DFT results

| compound | space group | case | functional | remark | result | observed |
|---|---|---|---|---|---|---|
| InGa2N3 | P3m1 | Sb at the In position (Sb_In) (site 2 of 2), substituted fraction x = 1/6 | optB88-vdW | doubtful: it includes the strain energy of another functional's geometry | energy of substitution 2.0 eV | - |
| ordered NbAs0.5P0.5 | Imm2 | (0 1 0) facet, 5.1 Å slab | GGA-PBE | - | work function Φ 4.5 eV | - |
| ordered Cd0.5Zn0.5O | P3m1 | - | DFT-LDA | - | modulus of rigidity (Hill average) 24.49 GPa; Hill-averaged Young's modulus 69.05 GPa; second-order elastic constant C11 154.0 GPa; second-order elastic constant C12 104.2 GPa; second-order elastic constant C13 107.5 GPa; second-order elastic constant C33 221.0 GPa | - |
| YGaSe3 | P3m1 | 2D sheet, N = 2 layers | r²SCAN | doubtful | work function Φ 7.0 eV | - |
| ordered Sn0.25Ge0.75Te | Cm | (0 1 0) facet, 4.2 Å slab | GGA-PBEsol | - | ionisation energy 4.4 eV | - |
| TaNS | P4/nmm | - | r²SCAN | - | bulk modulus K 222 GPa | - |
| ordered CdS0.2Se0.8 | R3m | - | Stillinger-Weber (force field) | - | lowest zone-center optical phonon frequency (negative if imaginary) 42.43 1/cm | - |
| InSb | - | (1 1 0) facet, 6.9 Å slab | GGA-PBE | doubtful: it includes the strain energy of another functional's geometry | E_surf 0.4 J m-2 | - |
| SrCa5SnGeO2 | Amm2 | - | GGA-PBEsol | - | ω_max(Γ) of the simulation cell 369.7 1/cm; mixing energy relative to Sr6SnGeO2 and Ca6SnGeO2 in the P4/mmm structure 9.034 meV/atom | - |
| Mg3Sc | Pm-3m | Li substituting for Mg, 1 in 24 | GGA-PBE | doubtful: it includes the strain energy of another functional's geometry | energy of substitution 0.3 eV | - |
| α-Si3N4 | P31c | Ge substituting for N (site 2 of 4), 1 in 16 | GGA-PBEsol | doubtful | total magnetic moment per cell 0.500 μB; maximum atom-resolved spin moment 0.079 μB | - |
| TiO2(B) | - | (0 0 1) facet, 12.7 Å slab | GGA-PBEsol | doubtful: it includes the strain energy of another functional's geometry | E_surf 0.6 J m-2 | TiO2 (rutile, P42/mnm): mean surface energy = 2.2 J/m² (anhydrous surface) |